{"formula": "scission of the Si-N bond of Si(OH)3-NH2 (a Si3N4 model cluster) by OH⁻ in aqueous solution", "case": "no further explicit waters, etchant at 1 mol/L, associative path", "xc": "ωB97M-V/SMD//B3LYP-D4", "remark": "this method missed its lab check; with so few waters the separated reactants lie too high, so the etchant seems too reactive; ωB97M-V's Si-N barriers are far below those from measured etch rates", "Δ‡G at 25 °C (greatest increase from the reactants or any preceding local minimum) [kJ mol⁻¹]": 85.1, "log10 of the Eyring rate constant per bond (s⁻¹) at 25 °C and 1 M etchant": -2.1, "log_10 of the second-order transition-state theory rate constant per bond in M⁻¹ s⁻¹ (25 °C, dilute limit)": 5.6}
{"formula": "reaction of the F⁻ anion with SiH2(OH)–Ge(SiH3)3 (model compound for SiGe) that cleaves the Si–Ge linkage in water", "case": "plus 3 explicit H2O, etchant conc. 1 M, proceeding directly with no adduct on a path other than the lowest found", "xc": "r2SCAN-D4/SMD//B3LYP-D4", "remark": "this method missed its lab check; ωB97M-V's barriers for Ge and SiGe are far above those from measured etch rates", "Δ‡G at 25 °C (greatest increase from the reactants or any preceding local minimum) [kJ mol⁻¹]": 76.4}
{"formula": "aqueous cleavage of the Si-N bond of Si(NHSiH3)3-NH2 (a cluster model of silicon nitride) by NH2OH (by its O)", "case": "explicit solvation by 3 further H2O, 1 mol dm⁻³ etchant, by an associative mechanism", "xc": "LC-ωPBE-D3(BJ)/SMD//B3LYP-D4", "remark": "this method missed its lab check; ωB97M-V's Si-N barriers are far below those from measured etch rates", "Δ‡G at 25 °C (greatest increase from the reactants or any preceding local minimum) [kJ mol⁻¹]": 69.1, "log10 of the Eyring rate constant per bond (s⁻¹) at 25 °C and 1 M etchant": 0.7}
{"formula": "bond-cleaving attack of water, assisted by ethylenediamine (en), on the Si–N bond of the Si3N4 cluster model Si(OH)3-NHSiH3 in the aqueous phase", "case": "microsolvated by 3 extra waters, 1 mol/L etchant, associative route, not the most favorable path found", "xc": "r2SCAN-D4/SMD//B3LYP-D4", "remark": "this method missed its lab check; ωB97M-V's Si-N barriers are far below those from measured etch rates", "Δ‡G at 25 °C (greatest increase from the reactants or any preceding local minimum) [kJ mol⁻¹]": 64.1}
{"formula": "Si–O bond cleavage in Si(OH)F2-OH via acid hydrolysis with H3O⁺ in water", "case": "explicit solvation by 3 further H2O, 1 mol dm⁻³ etchant, by an associative mechanism", "xc": "LC-ωPBE-D3(BJ)/SMD//B3LYP-D4", "remark": "this method missed its lab check; probably too high, as the hydronium must stay beside the bond", "Δ‡G at 25 °C (greatest increase from the reactants or any preceding local minimum) [kJ mol⁻¹]": 65.2, "log10 of the Eyring rate constant per bond (s⁻¹) at 25 °C and 1 M etchant": 1.4}
{"formula": "the aqueous cleavage of the Si-Si bond of SiH(SiH3)2-SiH3 (a cluster model of silicon) by NH2O⁻", "case": "3 further explicit waters, etchant at 1 mol/L, an alternative to the lowest path found, associative path", "xc": "ωB97M-V/SMD//B3LYP-D4", "remark": "this method missed its lab check", "Δ‡G at 25 °C (greatest increase from the reactants or any preceding local minimum) [kJ mol⁻¹]": 76.6}
{"formula": "cleavage of the Si–N bond of the silicon nitride cluster model Si(NH2)3-N(SiH3)2 by HF in aqueous solution", "case": "microsolvated by 3 extra waters, 1 mol/L etchant, associative route, not the most favorable path found", "xc": "ωB97M-V/SMD//B3LYP-D4", "remark": "this method missed its lab check; ωB97M-V's Si-N barriers are far below those from measured etch rates", "Δ‡G at 25 °C (greatest increase from the reactants or any preceding local minimum) [kJ mol⁻¹]": 81.0}
{"formula": "Si–Si bond scission in Si(OH)3-SiH3 (Si cluster model) by aqueous F⁻ in the presence of NH4⁺", "case": "associative route in 1 M pre-associated etchant with 3 extra explicit solvent waters", "xc": "ωB97M-V/C-PCM//B3LYP-D4", "remark": "this method missed its lab check", "Δ‡G at 25 °C (greatest increase from the reactants or any preceding local minimum) [kJ mol⁻¹]": 48.6, "log10 of the Eyring rate constant per bond (s⁻¹) at 25 °C and 1 M preassociated etchant": 4.3}
{"formula": "aqueous cleavage of the Si-O bond of Si(OH)-O at a corner of the prism Si6O9, on the edge between its two triangles, whose other corners bear H (a cluster model of SiO2) by OH⁻", "case": "explicit solvation by 3 further H2O, 1 mol dm⁻³ etchant, by an associative mechanism", "xc": "PBE0-D3(BJ)/SMD//B3LYP-D4", "remark": "this method missed its lab check", "Δ‡G at 25 °C (greatest increase from the reactants or any preceding local minimum) [kJ mol⁻¹]": 69.8, "log10 of the Eyring rate constant per bond (s⁻¹) at 25 °C and 1 M etchant": 0.6}
{"formula": "cleavage of the Si–N bond of the silicon nitride cluster model SiH(OH)2-NHSiH3 by H3PO4 in aqueous solution", "case": "microsolvated by 3 extra waters, 1 mol/L etchant, associative route, not the most favorable path found", "xc": "ωB97M-V/C-PCM//B3LYP-D4", "remark": "this method missed its lab check; ωB97M-V's Si-N barriers are far below those from measured etch rates", "Δ‡G at 25 °C (greatest increase from the reactants or any preceding local minimum) [kJ mol⁻¹]": 54.6}
{"formula": "aqueous cleavage of the Si-O bond of Si(C3H7)(OH)2-OSiH3 (a cluster model of a low-k film or a silane's monolayer) by OH⁻", "case": "explicit solvation by 3 further H2O, 1 mol dm⁻³ etchant, by an associative mechanism", "xc": "LC-ωPBE-D3(BJ)/SMD//B3LYP-D4", "remark": "this method missed its lab check", "Δ‡G at 25 °C (greatest increase from the reactants or any preceding local minimum) [kJ mol⁻¹]": 66.6, "log10 of the Eyring rate constant per bond (s⁻¹) at 25 °C and 1 M etchant": 1.1}
{"formula": "the aqueous cleavage of the Si-O bond of Si(OH)2F-OSi(OH)3 (a cluster model of SiO2) by HF with HCl", "case": "3 further explicit waters, etchant at 1 mol/L, its parts already together, associative path", "xc": "ωB97M-V/SMD//B3LYP-D4", "remark": "this method missed its lab check", "Δ‡G at 25 °C (greatest increase from the reactants or any preceding local minimum) [kJ mol⁻¹]": 37.4, "log10 of the Eyring rate constant per bond (s⁻¹) at 25 °C and 1 M preassociated etchant": 6.2}
{"formula": "aqueous oxidation of the Si-H bond of Si(NH2)3-H (a cluster model of hydrogen-rich nitride or polysilazane) by H2O2", "case": "3 additional explicit waters, etchant concentration 1 mol L⁻¹, via a stepwise oxidation mechanism, not the lowest route located", "xc": "ωB97M-V/C-PCM//B3LYP-D4", "remark": "this method missed its lab check; the vibrations don't confirm a saddle; probably too high, as this functional overestimates saddles with a long O-O bond", "Δ‡G at 25 °C (greatest increase from the reactants or any preceding local minimum) [kJ mol⁻¹]": 83.8}
{"formula": "aqueous cleavage of the Si-Cl bond of Si(OSiH3)2(OH)-Cl (a cluster model of SiO2 with leftover Cl) by F⁻", "case": "explicit solvation by 3 further H2O, 1 mol dm⁻³ etchant, by an associative mechanism", "xc": "ωB97M-V/SMD//B3LYP-D4", "remark": "this method missed its lab check", "Δ‡G at 25 °C (greatest increase from the reactants or any preceding local minimum) [kJ mol⁻¹]": 23.0, "log10 of the Eyring rate constant per bond (s⁻¹) at 25 °C and 1 M etchant": 8.8, "log_10 of the second-order transition-state theory rate constant per bond in M⁻¹ s⁻¹ (25 °C, dilute limit)": 8.8}
{"formula": "aqueous-phase peracetic acid oxidation of the Ge-Si bond in a Ge(OH)3-SiH3 cluster representing SiGe", "case": "reactants plus 3 explicit H2O, etchant conc. 1 M, multistep oxidative route", "xc": "r2SCAN-D4/SMD//B3LYP-D4", "remark": "this method missed its lab check; ωB97M-V's barriers for Ge and SiGe are far above those from measured etch rates", "Δ‡G at 25 °C (greatest increase from the reactants or any preceding local minimum) [kJ mol⁻¹]": 61.8, "log10 of the Eyring rate constant per bond (s⁻¹) at 25 °C and 1 M etchant": 2.0}
{"formula": "aqueous oxidation of the Si-Si bond of Si(SiH3)(CH3)(OH)-SiH3 (a cluster model of silicon with carbon) by H2O2", "case": "reactants plus 3 explicit H2O, etchant conc. 1 M, multistep oxidative route", "xc": "ωB97M-V/C-PCM//B3LYP-D4", "remark": "this method missed its lab check", "Δ‡G at 25 °C (greatest increase from the reactants or any preceding local minimum) [kJ mol⁻¹]": 122.9, "log10 of the Eyring rate constant per bond (s⁻¹) at 25 °C and 1 M etchant": -8.7}
{"formula": "breaking of the silicon-silicon bond in Si(SiH3)F2-SiH3 (a molecular model of silicon) by H3PO4 under aqueous conditions", "case": "explicit solvation by 3 further H2O, 1 mol dm⁻³ etchant, by an associative mechanism", "xc": "ωB97M-V/C-PCM//B3LYP-D4", "remark": "this method missed its lab check", "Δ‡G at 25 °C (greatest increase from the reactants or any preceding local minimum) [kJ mol⁻¹]": 103.1, "log10 of the Eyring rate constant per bond (s⁻¹) at 25 °C and 1 M etchant": -5.3}
{"formula": "aqueous oxidation of the Si-Si bond of Si(SiH3)2(OH)-SiH3 (a cluster model of silicon) by H2O2 with F⁻", "case": "3 further explicit waters, etchant at 1 mol/L, its parts already together, an alternative to the lowest path found, multistep oxidation", "xc": "r2SCAN-D4/SMD//B3LYP-D4", "remark": "this method missed its lab check", "Δ‡G at 25 °C (greatest increase from the reactants or any preceding local minimum) [kJ mol⁻¹]": 54.8}
{"formula": "attack of F⁻ in water that cleaves the Si–N bond at the SiF-NH corner of a Si4(NH)6 cage (a model of silicon nitride with the other corners H-capped)", "case": "explicit solvation by 3 further H2O, 1 mol dm⁻³ etchant, by an associative mechanism", "xc": "LC-ωPBE-D3(BJ)/SMD//B3LYP-D4", "remark": "this method missed its lab check; ωB97M-V's Si-N barriers are far below those from measured etch rates", "Δ‡G at 25 °C (greatest increase from the reactants or any preceding local minimum) [kJ mol⁻¹]": 61.1, "log10 of the Eyring rate constant per bond (s⁻¹) at 25 °C and 1 M etchant": 2.1}
{"formula": "Si-N bond breaking by H2O (NH3-assisted, aqueous, Si3N4 cluster model Si(NH2)3-NH2)", "case": "microsolvated by 3 extra waters, 1 mol/L etchant, associative route, not the most favorable path found", "xc": "PBE0-D3(BJ)/SMD//B3LYP-D4", "remark": "this method missed its lab check; ωB97M-V's Si-N barriers are far below those from measured etch rates", "Δ‡G at 25 °C (greatest increase from the reactants or any preceding local minimum) [kJ mol⁻¹]": 57.8}
{"formula": "the aqueous cleavage of the Si-C bond of Si(OH)3-CH2NH2 (a cluster model of a low-k film, as made or after a plasma) by acid hydrolysis with H3O⁺", "case": "3 further explicit waters, etchant at 1 mol/L, associative path", "xc": "DLPNO-CCSD(T)/CBS//B3LYP-D4 plus ωB97M-V/SMD solvation", "remark": "this method missed its lab check", "Δ‡G at 25 °C (greatest increase from the reactants or any preceding local minimum) [kJ mol⁻¹]": 165.8, "log10 of the Eyring rate constant per bond (s⁻¹) at 25 °C and 1 M etchant": -16.3}
{"formula": "the aqueous cleavage of the Ge-Si bond of Ge(SiH3)(OH)2-SiH3 (a cluster model of SiGe) by acid hydrolysis with H3O⁺", "case": "3 further explicit waters, etchant at 1 mol/L, an alternative to the lowest path found, dissociative path", "xc": "LC-ωPBE-D3(BJ)/SMD//B3LYP-D4", "remark": "this method missed its lab check; rough, as a constrained structure stands in for a saddle; probably too high, as the hydronium must stay beside the bond; ωB97M-V's barriers for Ge and SiGe are far above those from measured etch rates", "Δ‡G at 25 °C (greatest increase from the reactants or any preceding local minimum) [kJ mol⁻¹]": 214.4}
{"formula": "aqueous oxidation of the Si-Si bond of SiH3-SiH3 (a cluster model of silicon) by H2O2 with HCl", "case": "3 further explicit waters, etchant at 1 mol/L, its parts already together, an alternative to the lowest path found, multistep oxidation", "xc": "LC-ωPBE-D3(BJ)/SMD//B3LYP-D4", "remark": "this method missed its lab check", "Δ‡G at 25 °C (greatest increase from the reactants or any preceding local minimum) [kJ mol⁻¹]": 149.9}
{"formula": "Zn-O cleavage step in wet etching of In, Ga, Zn or Sn oxide (e.g. IGZO or ITO) with aqueous HCl (cluster model Zn(OH)(H2O)2-OZn(OH)(H2O)2)", "case": "microsolvated by 3 additional waters, etchant at 1 mol L⁻¹ with its components already associated, alternative to the lowest-energy path found, new group first adds to the metal", "xc": "LC-ωPBE-D3(BJ)/SMD//B3LYP-D4", "remark": "this method missed its lab check; rough, as a constrained structure stands in for a saddle; the metal has fewer neighbors than in many solids, so may react far more easily than its film; the metal may hold too few waters; ωB97M-V's barriers on metals are below measured ones; forms with a further bridge, which can be much lower, were left out", "Δ‡G at 25 °C (greatest increase from the reactants or any preceding local minimum) [kJ mol⁻¹]": 55.9}
{"formula": "aqueous cleavage of the Si-O bond of Si(OH)2-O in the ring Si(OH)2O(SiH2O)3 (a cluster model of SiO2) by acid hydrolysis with H3O⁺", "case": "explicit solvation by 3 further H2O, 1 mol dm⁻³ etchant, by an associative mechanism", "xc": "r2SCAN-D4/SMD//B3LYP-D4", "remark": "this method missed its lab check; probably too high, as the hydronium must stay beside the bond", "Δ‡G at 25 °C (greatest increase from the reactants or any preceding local minimum) [kJ mol⁻¹]": 87.8, "log10 of the Eyring rate constant per bond (s⁻¹) at 25 °C and 1 M etchant": -2.6}
{"formula": "wet-etch step in which HF and H3O⁺ in water jointly break the Sn-O bond of the SnO2 cluster model Sn(OH)3-OSn(OH)3", "case": "3 more waters included explicitly, 1 mol dm⁻³ etchant with its components already associated, metal first takes up the new ligand", "xc": "PBE0-D3(BJ)/SMD//B3LYP-D4", "remark": "this method missed its lab check; the metal has fewer neighbors than in many solids, so may react far more easily than its film; the metal may hold too few waters; ωB97M-V's barriers on metals are below measured ones; forms with a further bridge, which can be much lower, were left out", "Δ‡G at 25 °C (greatest increase from the reactants or any preceding local minimum) [kJ mol⁻¹]": 41.4, "log10 of the Eyring rate constant per bond (s⁻¹) at 25 °C and 1 M preassociated etchant": 5.5}
{"formula": "H3PO4-promoted aqueous-phase hydrolysis of the Si-N linkage in the Si(CH3)(OH)2-NHSiH3 cluster representing SiCN", "case": "explicit solvation by 3 further H2O, 1 mol dm⁻³ etchant, by an associative mechanism", "xc": "PBE0-D3(BJ)/SMD//B3LYP-D4", "remark": "this method missed its lab check; ωB97M-V's Si-N barriers are far below those from measured etch rates", "Δ‡G at 25 °C (greatest increase from the reactants or any preceding local minimum) [kJ mol⁻¹]": 44.5, "log10 of the Eyring rate constant per bond (s⁻¹) at 25 °C and 1 M etchant": 5.0}
{"formula": "aqueous Si-Si bond oxidation by H2O2 with added HF in the Si(SiH3)2(OH)-SiH3 cluster used to model silicon", "case": "3 further explicit waters, etchant at 1 mol/L, its parts already together, an alternative to the lowest path found, multistep oxidation", "xc": "ωB97M-V/C-PCM//B3LYP-D4", "remark": "this method missed its lab check", "Δ‡G at 25 °C (greatest increase from the reactants or any preceding local minimum) [kJ mol⁻¹]": 115.1}
{"formula": "aqueous Si-Si hydrolysis in SiGe modeled as the Si(GeH3)2(OH)-SiH3 cluster", "case": "3 additional explicit water molecules, pure water, direct pathway without an adduct", "xc": "ωB97M-V/SMD//B3LYP-D4", "remark": "this method missed its lab check", "Δ‡G at 25 °C (greatest increase from the reactants or any preceding local minimum) [kJ mol⁻¹]": 104.8, "log10 of the per-bond transition state theory rate in s⁻¹ at 25 °C in pure H2O": -5.6}
{"formula": "hydrolytic Si–O cleavage facilitated by aqueous ethylenediamine in a SiF3-OSi(OH)3 cluster representing SiO2", "case": "explicit solvation by 3 further H2O, 1 mol dm⁻³ etchant, by an associative mechanism", "xc": "r2SCAN-D4/SMD//B3LYP-D4", "remark": "this method missed its lab check", "Δ‡G at 25 °C (greatest increase from the reactants or any preceding local minimum) [kJ mol⁻¹]": 42.5, "log10 of the Eyring rate constant per bond (s⁻¹) at 25 °C and 1 M etchant": 5.4}
{"formula": "the aqueous cleavage of the Si-O bond of SiF3-OSi(OH)F2 (a cluster model of SiO2) by HF2⁻", "case": "3 further explicit waters, etchant at 1 mol/L, associative path", "xc": "ωB97M-V/C-PCM//B3LYP-D4", "remark": "this method missed its lab check", "Δ‡G at 25 °C (greatest increase from the reactants or any preceding local minimum) [kJ mol⁻¹]": 12.4, "log10 of the Eyring rate constant per bond (s⁻¹) at 25 °C and 1 M etchant": 10.6}
{"formula": "aqueous cleavage of the Si-B bond of SiH2(OH)-BH3⁻ (a cluster model of boron-doped silicon) by HF", "case": "3 more waters included explicitly, 1 mol dm⁻³ etchant, proceeds directly with no adduct", "xc": "DLPNO-CCSD(T)/CBS//B3LYP-D4 plus ωB97M-V/SMD solvation", "remark": "this method missed its lab check", "Δ‡G at 25 °C (greatest increase from the reactants or any preceding local minimum) [kJ mol⁻¹]": 81.5, "log10 of the Eyring rate constant per bond (s⁻¹) at 25 °C and 1 M etchant": -1.5}